First-principles data

- Rb2LiScCl6 in Fm-3m: DFT-r2SCAN net spin moment 0.00 μB/atom